Simulation summary

formula & space group & system & theory & remark & result \\
\hline
Cd2ZnSe3 & Imm2 & (010) surface, 12.6 Å film & r²SCAN & - & CBM depth below vacuum 4.19 eV \\
In3Al2N5 & R-3m, #166 & neutral nitrogen vacancy defect (site 1 of 3), 70-atom cell & r²SCAN & - & mean outward displacement of first-shell atoms from the defect site 0.066 angstrom; maximum host-atom displacement 0.211 angstrom \\
Mg2ScCu & I4/mmm, #139 & (100) surface, 11.1 Å film & r²SCAN & - & surface energy 1.10 J/m2 \\
HfTiS2Se2 & P2/m & neutral Se vacancy, 24-atom cell & r2SCAN+D3(BJ) & - & density of electronic states g(E) within roughly 0.4 eV on either side of the Fermi level 0.485 states/eV per atom \\
CsCrVCl6 & P312, #149 & - & HISS & - & calculated energy gap between occupied and unoccupied states 2.812 eV; largest local spin magnetic moment μ_spin 2.944 μB \\
Sr3LiPd3 & Cmcm & - & r2SCAN+SOC & - & density of electronic states g(E) within roughly 0.4 eV on either side of the Fermi level 0.404 states/eV per atom \\
wolframite indium orthoniobate & - & substitutional molybdenum impurity at the niobium site, 1 in 4 & r2SCAN+D3(BJ)-ATM & - & net spin magnetisation per cell 1 μB \\
PdPtS4 & Fdd2, #43 & - & GGA-PBEsol & - & atomic volume 17.2 Å^3/atom \\
ZrCo3Ni3Ge6 & P31m, #157 & neutral nickel vacancy defect, 39-atom cell & r²SCAN & - & mean outward displacement of first-shell atoms from the defect site -0.042 angstrom; maximum host-atom displacement 0.093 angstrom \\
Ag2In & Cmcm, #63 & (001) surface, 7.2 Å film & GGA-PBEsol & - & surface energy 0.75 J/m2 \\
NaIBr2 & P6_3/mmc, #194 & - & GGA-PBEsol & - & elastic stiffness c44 -0.28 GPa \\
CsRbHgTe & F-43m, #216 & substitutional antimony impurity at the tellurium site, 1 in 8 & AM05 & - & net spin magnetisation per cell 0.999 μB \\
Pd5BiAs & P4/mmm, #123 & neutral antisite bismuth on the arsenic sublattice, 28-atom cell, from the pure elements & SevenNet-0 (machine-learned potential) & - & formation enthalpy 1.15 eV \\
KCoCl3 & P63/mmc & (10-10) surface, 11.8 Å film & r²SCAN & - & net magnetic moment μ 0.60 Bohr magnetons per atom \\
WPtNi2 & I-4m2, #119 & neutral antisite nickel on the platinum sublattice, 36-atom cell, from the pure elements & HSE & doubtful: it includes the strain energy of another functional's geometry & formation enthalpy 1.03 eV \\
FeC6Sn2N6 & P-3 & sheet, 1 layer & HSE06+D3 & - & cleavage energy 0.19 J/m2 \\
Cd5SSe4 & I-4, #82 & (100) surface, 9.5 Å film & HISS & - & calculated lowest direct band-gap energy E_dir 2.007 eV \\
Fe4CoPt3 & C2/m, #12 & substitutional palladium impurity at the platinum site (next to 4 Co and 8 Fe), 1 in 12 & BEEF-vdW & - & density of electronic states g(E) within roughly 0.4 eV on either side of the Fermi level 0.878 states/eV per atom; spin polarization around the Fermi energy -57.23 %; net spin magnetisation per cell 56.59 μB; largest local spin magnetic moment μ_spin 2.922 μB \\
MgCd7Te8 & Cm, #8 & substitutional arsenic impurity at the tellurium site (site 3 of 8), 1 in 24 & HSE & doubtful: it includes the strain energy of another functional's geometry & substitution energy E_sub 1.97 eV \\
CsLuTe2 & P6_3/mmc, #194 & - & PET-OMat-S (machine-learned potential) & without LO-TO splitting & ω_max(Γ) 148 cm^-1 \\
ScNi2B & P3_212, #153 & substitutional palladium impurity at the nickel site, 1 in 18 & r2SCAN+rVV10 & - & substitution energy E_sub -0.08 eV \\
Pb4AsSbBr2 & P2/m, #10 & substitutional sulfur impurity at the bromine site (site 2 of 2), 1 in 8 & r²SCAN & - & lattice parameter a 7.746 angstrom; length of lattice vector b 4.458 angstrom; cell length c 7.835 angstrom; average nearest-neighbor distance at the 6-coordinate dopant site 3.064 angstrom; change in cell volume per atom -1.875 % \\
Ba2Pd3As3 & Immm & Ca substituting for Ba (next to 8 As and 6 Pd), 1 in 8 & r²SCAN & - & lattice parameter a 4.446 angstrom; length of lattice vector b 4.483 angstrom; cell length c 36.03 angstrom; average nearest-neighbor distance at the 14-coordinate dopant site 3.351 angstrom; change in cell volume per atom -1.606 % \\
InTe (indium(II) telluride) & Fm-3m, #225 & substitutional copper impurity at the indium site, 1 in 16 & r2SCAN+SOC & - & density of electronic states g(E) within roughly 0.4 eV on either side of the Fermi level 0.395 states/eV per atom \\